According to RPBE//r2SCAN+rVV10, the reaction Ge-O-H* + Hf(NMe2)4 → Ge-O-Hf(NMe2)3* + HNMe2 (next cycle's ligand exchange; following O-H* + GeCl4 → O-GeCl3* + HCl and then O-GeCl3* + H2O → O-GeCl2(OH)* + HCl and then O-GeCl2(OH)* + H2O → O-GeCl(OH)2* + HCl and then O-GeCl(OH)2* + H2O → O-Ge(OH)3* + HCl; the grafted Ge is bonded to one O of the surface) on α-cristobalite SiO$_{2}$(101) with 4.9 single Si-OH groups per nm² (1.63 nm² cell) (remark: r2SCAN+rVV10 missed its lab check on barriers; a barrierless path may exist; a lower path may exist; includes a rearrangement after desorption) has an overall activation energy, largest rise from any state to a later one, with desorption included of 0.59 eV.

At the PBEsol ΔSCF on r2SCAN+rVV10 geometries level, a surface Rh atom (bonded to 9 Rh, and to 2 C of the adsorbate; 0.2 Å above the adsorbate-free surface's top heavy atom; one of 3 alike) beside intact adsorbed benzene on clean Rh(111) (coverage 1.01 per nm²) (remark: its lab check passed, but had no case like this) shows a Rh 3d5/2 binding energy (referenced to the Fermi level, calibrated to one measured line) of 307.12 eV and a Rh 3d5/2 binding energy shift relative to the substrate peak of -0.10 eV.

According to ωB97X-D3(BJ), gaseous RuH2(PF3)4⁺ (doublet, cation of: dihydridotetrakis(trifluorophosphine)ruthenium) has a smallest ∠(P–Ru–P) of 98 deg and a largest phosphorus–ruthenium–phosphorus bond angle of 115 deg.

According to RPBE, Mg on Ru's site in B2 RuAl [Pm-3m] (remark: not checked against measurements) has an elastic dipole P, with P$_{ij}$ = P δ$_{ij}$ (positive for expansion of the host) of 7.5 eV.

At the rev-vdW-DF2 level, NH adlayer on Si-terminated C54-TiSi$_{2}$(111) (1.36 nm² cell) (remark: not checked against measurements; the surface itself rearranges; a forced packing, past saturation) shows a mean energy of formation per adsorbate from NH$_{3}$(g) and H$_{2}$(g) at 16.9 per nm² of -0.26 eV.

According to ωB97X-D3(BJ), the gas-phase reaction RuO4 + Si(OOH)(OSiH3)3 → RuO3(OOSi(OSiH3)3)(OH) (second reactant: a molecular model of a hydroperoxide; surface modeled: silica) (remark: a species has a lower, rearranged form) has a Hirshfeld charge on Ru in the product of 1.03 e.

According to r2SCAN-D4//ωB97X-D3(BJ), gaseous BH(OMe)2 (name: dimethoxyborane) (remark: not checked against measurements) has an ionisation energy (vertical) of 10.14 eV and an adiabatic ionization energy of 9.91 eV.

According to r2SCAN meta-GGA, the (310) Cu surface [Fm-3m, cubic] (15.8 Å slab, relaxed in the 1×1 cell, cut between atomic planes 0.56 Å apart, for the Cu atom 0.98 Å below the outermost atom) has an outward displacement from the ideal bulk position of 0.01 Å, an in-plane displacement from the bulk position of 0.01 Å, a QTAIM atomic charge of -0.01 e and a nearest-neighbour Cu-Cu distance of 2.503 Å.

According to HSE06 on r2SCAN geometries, a Ga atom (bonded to 4 O; to 5 O without the defect; 3.78 Å from the defect) at an O vacancy holding one H (charge -1; as H on metal; the missing O was bonded to 1 Ga and 2 Zn; nearest metals Ga at 1.8 Å, Zn at 2.1 Å, In at 2.5 Å, Zn at 3.0 Å and Zn at 3.4 Å) in amorphous-phase InGaZnO$_{4}$ (remark: such values missed their lab check; a learned potential made the glass; metals trap two of the electrons, and in HSE06 such forms are almost never as stable as charge +1; includes a lasting rearrangement of the glass) has a quadrupole interaction constant C_Q of the ⁷¹Ga nucleus of 17.4 MHz.

According to r2SCAN meta-GGA, fluorine interstitial (F_i) in a-In-Ga-Zn-O with In:Ga:Zn = 4:1:1 (charge -1, as a fluoride ion, with F bonded to Ga at 1.88 Å, In at 2.32 Å) (remark: a learned potential made the glass) has a maximum harmonic wavenumber ν̃_max of the defect atoms, host held fixed of 432 cm^-1 and a net Bader charge of that fluorine atom of -0.80 e.

At the HSE06 on r2SCAN+rVV10 geometries level, a free-standing (-101) film of 8 cation layers cut from monoclinic (P21/c) Hf0.5Zr0.5O2 (Hf and Zr in alternate planes, with 3 × (O replaced by NH) on each face per 35 Å² cell) (remark: not checked against measurements; sensitive to the arrangement of H; the k-mesh can miss a band edge) shows an electron affinity from the bulk CBM, averaged over both surfaces of 0.75 eV.

At the PBEsol (partly with r2SCAN force constants) + T-matrix and Boltzmann transport level, erbium substituting for carbon in 3C-SiC (q = +3, Er relaxed into a vacancy–Er_i-like complex, phonon–electron scattering omitted, n_def = 1 × 10^20 cm^-3) (remark: the same calculation in r2SCAN missed its lab check on dopants that give free carriers; the defect's scattering is probably a little low; from a small supercell, whose images affect the defect strongly) shows a ⟨τ$_{ph}$-def⁻¹⟩ at 2 THz (IFC perturbation only) of 0.63 ns⁻¹, a ⟨τ$_{ph}$-def⁻¹⟩ at 3 THz (IFC perturbation only) of 6.9 ns⁻¹, a ⟨τ$_{ph}$-def⁻¹⟩ at 4 THz (IFC perturbation only) of 210 ns⁻¹, a ⟨τ$_{ph}$-def⁻¹⟩ at 6 THz (IFC perturbation only) of 170 ns⁻¹, a ⟨τ$_{ph}$-def⁻¹⟩ at 8 THz (IFC perturbation only) of 200 ns⁻¹ and a ⟨τ$_{ph}$-def⁻¹⟩ at 12 THz (IFC perturbation only) of 190 ns⁻¹.

According to LC-ωPBE-D3(BJ)/SMD//B3LYP-D4, the aqueous cleavage of the Si-O bond of Si(OSiH3)F2-OSiH3 (a cluster model of SiO2) by water (helped by acetic acid) (3 further explicit waters, etchant at 1 mol/L, associative path) (remark: this method missed its lab check) has a Gibbs free energy of association of the separated reactants into the reactant complex at 25 °C of 28.4 kJ mol⁻¹, a G$_{rel}$ of the 1st TS (forming Si–O bond, 25 °C, zero at separated reactants) of 45.8 kJ mol⁻¹, a Gibbs free energy of the first intermediate (adduct) relative to the separated reactants at 25 °C of 23.7 kJ mol⁻¹, a Gibbs free energy change from the isolated reactants to the second transition state (involving 2 H transfers) at 25 °C of 40.8 kJ mol⁻¹, a ΔG(IM2) relative to isolated reactants (adduct, T = 25 °C) of 30.1 kJ mol⁻¹ and a ΔG(separated reactants → H-transfer TS3) at 25 °C of 37.5 kJ mol⁻¹.

According to r2SCAN+rVV10, the reaction N-H* + MoCl5 → N-MoCl4* + HCl (first ligand exchange) on β-Si$_{3}$N$_{4}$(0001) with 6.0 surface NH$_{2}$ and 6.0 surface NH species per square nanometre (1.50 nm² cell) (remark: other bonds change too) has a ZPE contribution to the overall reaction energy, with reactants and products both at infinite separation of -0.11 eV.

According to r2SCAN on r2SCAN+rVV10 geometries, a surface Ti atom (bonded to 5 N, and to O and Mo of the adsorbate; 0.1 Å above the adsorbate-free surface's top heavy atom) beside the adsorbed product of the step MoO2Cl2 → MoO2Cl* + Cl* on bare TiN(100) (coverage 0.86 per nm²) (remark: the product may have lower forms) has a ground-state q$_{Bader}$(Ti) of 1.80 e and a q$_{Bader}$(Ti) with the core hole (hole charge included) of 1.46 e.

According to optB88-vdW//r2SCAN+rVV10, bis(cyclopentadienyl)dihydridomolybdenum adsorbed on a full inhibitor layer of butanethiol (bound by BuSH → C4H9S* + ½ H2; 5.9 per nm²) on clean Mo(110) (1.54 nm² cell) (remark: not checked against measurements) has an adsorption energy of the intact molecule, negative when bound of -0.53 eV.

At the r2SCAN meta-GGA level, nitrogen incorporated in place of oxygen in an amorphous oxide of In, Ga and Zn in the atomic ratio 1:4:1 (at an O site originally bonded to Ga at 1.91 Å, Zn at 1.92 Å, In at 2.44 Å) (remark: a learned potential made the glass; not checked against measurements, and a related check on crystals missed; one site in one model) shows a ΔE$_{rxn}$ of O vacancy filling (½N$_{2}$ reference, charge 0 → -1, E$_{F}$ = E$_{C}$, negative when favored) of -0.29 eV and a ΔE$_{rxn}$ of O vacancy filling (½N$_{2}$ reference, charge +2 → -1, E$_{F}$ = E$_{C}$, negative when favored) of 0.35 eV.

According to PBEsol with a finer k-mesh on r2SCAN+rVV10 geometries, a short-circuited WSi$_{2}$(110)/wurtzite AlN(0001)/WSi$_{2}$(110) capacitor (8 cation planes thick, tetragonal WSi2 strained to fit the film, abrupt single-domain model) (remark: the same calculation in HSE06 missed its lab check; an electrode reconstructed) has an electron barrier Φ$_{e}$ at the interface with negative bound polarization charge of 2.21 eV, an electron barrier Φ$_{e}$ at the interface with positive bound polarization charge of 2.53 eV, a p-type SBH (polarization away from the interface) of 2.01 eV and a hole barrier height for polarization directed toward the interface of 1.70 eV.

At the r2SCAN-D4//ωB97X-D3(BJ) level, the gas-phase ion-pair formation e⁻ + HfI(NMe2)3 → Hf(NMe2)3⁺ + I⁻ + e⁻ (remark: not checked against measurements) shows a thermodynamic energy threshold E$_{thr}$ at 0 K of 6.48 eV.

According to B2GP-PLYP-D3(BJ)//ωB97X-D3(BJ), the gas-phase ion-pair formation e⁻ + MoCl4(NEt2) → MoCl4⁻ + NEt2⁺ (rearranged) + e⁻ (remark: not checked against measurements) has a thermodynamic energy threshold E$_{thr}$ at 0 K of 4.59 eV.

At the scalar-relativistic LDA level, the isolated neutral He–Re diatomic system (lowest electronic state found, relative to the separate atoms) (remark: not checked against measurements) shows an interatomic potential at 0.35 Å of 679.9 eV, an interatomic potential at 0.4 Å of 480.3 eV, an interatomic potential at 0.45 Å of 346.1 eV and an interatomic potential at 0.5 Å of 253.1 eV.

At the rev-vdW-DF2 on r2SCAN+rVV10 geometries level, single Cs atom on freestanding 1H-WS$_{2}$ monolayer with two adjacent S column vacancies (four S atoms missing) (remark: the same calculation in r2SCAN+rVV10 missed its lab check) shows an E$_{b}$ at the lowest-energy site, relative to the free atom (positive = bound) of 2.96 eV, a transition-state energy for penetration relative to the free atom of 4.18 eV, a most favourable site energy, adatom on the perfect sheet taken as zero of -1.57 eV and a transition-state energy for passing through the sheet, relative to an adatom on the pristine sheet of 5.56 eV.

According to ωB97M-V//ωB97X-D3(BJ), the reaction SiH$_{3}$(NC$_{4}$H$_{8}$)(g) + e⁻ → SiH$_{2}$(NC$_{4}$H$_{8}$)(g) + H⁻(g) (ligand: pyrrolidino) (remark: not checked against measurements) has a thermodynamic energy threshold E$_{thr}$ at 0 K of 3.03 eV.

At the harmonic transition-state theory on RPBE//rev-vdW-DF2 level, the dissociation step *CCCCC → *CCCC + *C on the (111) facet of NiSi terminated by both Ni and Si (remark: the surface itself rearranges) shows a log10 of the forward rate coefficient in s⁻¹ at 200 °C of -7.0, a log10 of the forward rate coefficient in s⁻¹ at 300 °C of -3.4, a log10 of the forward rate coefficient in s⁻¹ at 400 °C of -0.8 and a common logarithm of the rate constant of the back reaction in s⁻¹ per site, at 300 °C and unit coverages of -3.4.